Computed values

H1 Sn2, 2D form, Cl substitution at the outermost H sites; PBEsol; computed band gap 0.0 eV